Computed values

a-Si-N (43 at.% N, balance Si, density 2.510 g/cm³) was studied in r2SCAN+rVV10 (remark: a learned potential made the glass), where its Cahill-Pohl minimum thermal conductivity at 300 K equals 1.3 W/(m K), its Cahill-Pohl minimum thermal conductivity at high temperature equals 1.8 W/(m K), its P-wave velocity VP equals 8.67 km/s and its transverse sound speed cT equals 5.22 km/s. amorphous silicon strontium oxynitride (Sr/(Si+Sr) = 0.09, N/(N+O) = 0.6) was studied in r2SCAN+rVV10 (remark: a learned potential made the glass), where its Cahill-Pohl minimum thermal conductivity at 300 K equals 1.3 W/(m K), its Cahill-Pohl minimum thermal conductivity at high temperature equals 1.7 W/(m K), its P-wave velocity VP equals 7.78 km/s and its transverse sound speed cT equals 4.46 km/s. Within r2SCAN+rVV10, a-As0.44Se0.33Ge0.16P0.07 (remark: a learned potential made the glass; its conductivities tend to be high) is found to have a Cahill-Pohl minimum thermal conductivity at 300 K of 0.33 W/(m K), a Cahill-Pohl minimum thermal conductivity at high temperature of 0.33 W/(m K), a P-wave velocity VP of 2.61 km/s and a transverse sound speed cT of 1.40 km/s. Within r2SCAN+rVV10, a-Ge0.44S0.23Sb0.21Se0.12 (remark: a learned potential made the glass; its conductivities tend to be high) is found to have a Cahill-Pohl minimum thermal conductivity at 300 K of 0.42 W/(m K), a Cahill-Pohl minimum thermal conductivity at high temperature of 0.43 W/(m K), a P-wave velocity VP of 3.21 km/s and a transverse sound speed cT of 1.82 km/s. Within r2SCAN+rVV10, a-Sn0.51Ga0.49O1.75 (remark: a learned potential made the glass) is found to have a Cahill-Pohl minimum thermal conductivity at 300 K of 1.0 W/(m K), a Cahill-Pohl minimum thermal conductivity at high temperature of 1.1 W/(m K), a P-wave velocity VP of 5.33 km/s and a transverse sound speed cT of 2.79 km/s. Within r2SCAN+rVV10, amorphous Y64Hf36 oxide (remark: a learned potential made the glass) is found to have a Cahill-Pohl minimum thermal conductivity at 300 K of 0.90 W/(m K), a Cahill-Pohl minimum thermal conductivity at high temperature of 1.0 W/(m K), a P-wave velocity VP of 5.13 km/s and a transverse sound speed cT of 2.61 km/s. a-Hf0.65Si0.22Y0.13O1.94 was studied in r2SCAN+rVV10 (remark: a learned potential made the glass), where its Cahill-Pohl minimum thermal conductivity at 300 K equals 0.92 W/(m K), its Cahill-Pohl minimum thermal conductivity at high temperature equals 1.0 W/(m K), its P-wave velocity VP equals 4.79 km/s and its transverse sound speed cT equals 2.60 km/s. amorphous Si19Te81 was studied in r2SCAN+rVV10 (remark: a learned potential made the glass; its conductivities tend to be high), where its Cahill-Pohl minimum thermal conductivity at 300 K equals 0.22 W/(m K), its Cahill-Pohl minimum thermal conductivity at high temperature equals 0.23 W/(m K), its P-wave velocity VP equals 2.14 km/s and its transverse sound speed cT equals 1.15 km/s. a-Sn0.39In0.22Zn0.22Al0.17O1.58 was studied in r2SCAN+rVV10 (remark: a learned potential made the glass), where its Cahill-Pohl minimum thermal conductivity at 300 K equals 0.98 W/(m K), its Cahill-Pohl minimum thermal conductivity at high temperature equals 1.1 W/(m K), its P-wave velocity VP equals 5.37 km/s and its transverse sound speed cT equals 2.72 km/s. Within r2SCAN+rVV10, a-Se0.61Sb0.17As0.11S0.11 (remark: a learned potential made the glass; its conductivities tend to be high) is found to have a Cahill-Pohl minimum thermal conductivity at 300 K of 0.27 W/(m K), a Cahill-Pohl minimum thermal conductivity at high temperature of 0.27 W/(m K), a P-wave velocity VP of 2.23 km/s and a transverse sound speed cT of 1.22 km/s. Within r2SCAN+rVV10, a-Te0.47Ga0.27Se0.21Ge0.05 (remark: a learned potential made the glass; its conductivities tend to be high) is found to have a Cahill-Pohl minimum thermal conductivity at 300 K of 0.28 W/(m K), a Cahill-Pohl minimum thermal conductivity at high temperature of 0.28 W/(m K), a P-wave velocity VP of 2.44 km/s and a transverse sound speed cT of 1.34 km/s. Within r2SCAN+rVV10, amorphous Zn67Ge25In8 oxide (remark: a learned potential made the glass) is found to have a Cahill-Pohl minimum thermal conductivity at 300 K of 0.88 W/(m K), a Cahill-Pohl minimum thermal conductivity at high temperature of 0.98 W/(m K), a P-wave velocity VP of 4.77 km/s and a transverse sound speed cT of 2.40 km/s.